Computed values

compound & symmetry & case & functional & result \\
\hline
tetragonal PdCuAl$_{2}$ & P4/mmm, #123 & neutral copper-on-palladium antisite ($\mathrm{Cu_{Pd}}$), 32-atom host supercell & r2SCAN+rVV10 & electronic density of states near the Fermi level (within about 0.4 eV) 0.197 states/eV per atom \\
orthorhombic Nb$_{2}$Co$_{3}$Ag & Ama2, #40 & - & vdW-DF-cx & electronic density of states near the Fermi level (within about 0.4 eV) 1.260 states/eV per atom \\
tetragonal TiTaAl$_{2}$ & P4/mmm, #123 & - & r2SCAN+SOC & electronic density of states near the Fermi level (within about 0.4 eV) 0.561 states/eV per atom \\
tetragonal NbRhCo$_{2}$ & P4/mmm, #123 & neutral niobium-on-rhodium antisite ($\mathrm{Nb_{Rh}}$), 32-atom host supercell & DFT-LDA & electronic density of states near the Fermi level (within about 0.4 eV) 0.981 states/eV per atom \\
orthorhombic Ru$_{3}$NiAl$_{4}$ & Pmmm, #47 & silver on the nickel site ($\mathrm{Ag_{Ni}}$), 1 out of 4 & DFT (PBEsol) & electronic density of states near the Fermi level (within about 0.4 eV) 0.497 states/eV per atom \\
MgTi4InN2 & P-6m2 & P substituting for N, 1 in 8 & r2SCAN meta-GGA & electronic density of states near the Fermi level (within about 0.4 eV) 0.541 states/eV per atom \\
AlB2-type MnB$_{2}$ & - & zinc on the manganese site ($\mathrm{Zn_{Mn}}$), 1 out of 8 & HSE06 hybrid DFT & electronic density of states near the Fermi level (within about 0.4 eV) 0.130 states/eV per atom; spin polarization P close to the Fermi level -20.24 %; cell spin magnetic moment 4.394 μ_B; maximum atom-resolved spin moment 3.813 μ_B \\
hexagonal Sc$_{3}$Co$_{2}$In$_{4}$ & P-6, #174 & neutral cobalt-on-scandium antisite ($\mathrm{Co_{Sc}}$), 27-atom host supercell & HSE06 hybrid DFT & electronic density of states near the Fermi level (within about 0.4 eV) 0.313 states/eV per atom; spin polarization P close to the Fermi level -1.60 %; cell spin magnetic moment 7.552 μ_B; maximum atom-resolved spin moment 2.059 μ_B \\
Ba4AgIn & P4/mmm & Pb substituting for Ag, 1 in 4 & DFT (PBEsol) & electronic density of states near the Fermi level (within about 0.4 eV) 0.935 states/eV per atom \\
trigonal ordered HfS$_{0.4}$Se$_{1.2}$Te$_{0.4}$ & P3m1, #156 & neutral vacancy on the tellurium sublattice ($\mathrm{V_{Te}}$) (site 2 of 2), 45-atom host supercell & r2SCAN+D3(BJ)-ATM & electronic density of states near the Fermi level (within about 0.4 eV) 0.271 states/eV per atom \\
Hf3Co2Cu3 & P31m & Rh substituting for Co, 1 in 6 & DFT (PBEsol) & electronic density of states near the Fermi level (within about 0.4 eV) 0.756 states/eV per atom \\
tetragonal PdNi$_{7}$ & P4/mmm, #123 & platinum on the nickel site ($\mathrm{Pt_{Ni}}$) (site 3 of 4), 3.57% Pt-doped & BEEF-vdW & electronic density of states near the Fermi level (within about 0.4 eV) 1.451 states/eV per atom; spin polarization P close to the Fermi level -65.09 %; cell spin magnetic moment 18 μ_B; maximum atom-resolved spin moment 0.701 μ_B \\